Calculations on a (10-11)-oriented Au surface (12.1 Å thick film) with DFT-HSE06 (remark: doubtful: it includes the strain energy of another functional's geometry) yield a surface energy of 0.77 J/m2. Experiment gives Au (Fm-3m) a mean surface energy of 1.41 J/m² (near melting point). Calculations on rhombohedral ordered NaLuSe0.25S1.75 (R3m) with N12 (remark: doubtful: it includes the strain energy of another functional's geometry) yield a ΔH_mix relative to NaLuSe2 (R-3m) and NaLuS2 (R-3m) of 4.446 meV atom⁻¹. Calculations on lead replacing yttrium in orthorhombic YVO4 (Cmcm) (1/6 substitution) with rMS-RPBEl yield a calculated width of the largest electronic gap close to EF of 2.184 eV and a calculated gap between the highest occupied and lowest unoccupied levels of 0.306 eV. When undoped YVO4 (I41/amd) is measured, the band gap is 3.8 eV. Calculations on the (110) surface of VTaNbC3 (I4mm) (4.4 Å film) with vdW-DF2 yield a WF of 3.99 eV. With DFT-r2SCAN, we obtain for hafnium replacing yttrium in a sheet of YI3 (1/8 substitution) an electron affinity χ of 3.66 eV. With SG4, we obtain for trigonal Pt3SeS3Te2 (P3m1) an electronic DOS in a window of about ±0.4 eV centered on the Fermi energy of 0.335 states/eV per atom. With DFT-HSE06, we obtain for an atomically thin sheet of monoclinic MoO2Cl2 (Cc) (N = 2 layers) an electron affinity χ of 5.71 eV. With DFT-HSE06, we obtain for a neutral carbon self-interstitial in trigonal YSc3C2S2 (P3m1) (relative to the pure elements, supercell of 32 atoms) (remark: doubtful: it includes the strain energy of another functional's geometry) an energy of formation of 1.61 eV. Calculations on a neutral oxygen self-interstitial in orthorhombic FeAs2O (Pmc2_1) (relative to the pure elements, supercell of 32 atoms) with r2SCAN+rVV10 yield an energy of formation of -1.96 eV. With DFT-HSE06, we obtain for a (0001)-oriented hexagonal Fe3Si surface (P6_3/mmc) (8.1 Å thick film) (remark: doubtful) a WF of 4.77 eV. Calculations on orthorhombic ordered Mg0.5Hg0.5Se (Pna2_1) with DFT-r2SCAN yield a lattice constant a of 7.440 angstrom, a b of 8.546 angstrom and a unit-cell parameter c of 7.010 angstrom. With HSEsol, we obtain for Sr2ScO3Cl (P4/nmm) a calculated smallest direct gap of 5.585 eV. Calculations on titanium replacing lanthanum in pyrochlore-type La2Zr2O7 (1/8 substitution) with DD-r2SCANH yield a calculated width of the largest electronic gap close to EF of 3.626 eV, a calculated gap between the highest occupied and lowest unoccupied levels of 3.626 eV, a total spin moment ms of the cell of 1 μ_B and a maximum atom-resolved spin moment of 0.848 μ_B. Calculations on orthorhombic Li2SnS2Se (Cmc2_1) with DFT-r2SCAN yield a direction-averaged hole mass mh (harmonic mean) of 0.775 m_e. With DFT-HSE06, we obtain for rhombohedral Y2C3N6 (R-3c) a lattice constant a of 6.458 angstrom, a unit-cell parameter c of 29.62 angstrom, a crystal density of 2.773 g/cm³, a mean distance to the closest neighbouring atom of 1.423 angstrom and an average distance from Y to its 6 nearest neighbors of 2.358 angstrom. With DFT (LDA), we obtain for hexagonal Y2Co12P7 (P-6) (remark: doubtful: the cells may differ in a second way, such as a distortion that only some of them made, so their differences needn't come from the stated change) an electronic DOS in a window of about ±0.4 eV centered on the Fermi energy of 0.795 states/eV per atom, a spin polarization P close to the Fermi level of -15.35 % and a maximum atom-resolved spin moment of 0.787 μ_B.